Computed values

Formula; Functional; Remark; Reaction energy (each species adsorbed separately) [eV]
OCCH2CC(O)O(a) → CH2CC(O)O(a) + CO(a) on the iridium (100) surface; optB88-vdW//rev-vdW-DF2; not checked against measurements; -0.80